First-principles data

When a surface O atom (bonded to H and Si, and to Hf of the adsorbate; level with the adsorbate-free surface's top heavy atom) beside intact adsorbed Hf(OiPr)4 on (101) surface of α-cristobalite SiO2 with a single-silanol density of 4.9 nm⁻² (surface concentration Γ = 0.61 nm⁻²) is calculated with r2SCAN ΔSCF on r2SCAN+rVV10 geometries (remark: its lab check passed, but had no case like this; at best metastable, as a reacted form is lower), the O 1s core ionization energy (relative to the vacuum level of the surface with no adsorbate, calibrated using one experimental peak) is 538.83 eV, the XPS chemical shift of O 1s from the substrate component is 0.86 eV, the initial-state term of ΔEB(O 1s) relative to the substrate line is 0.75 eV and the O 1s core-level shift from the substrate line (final-state part only) is 0.11 eV.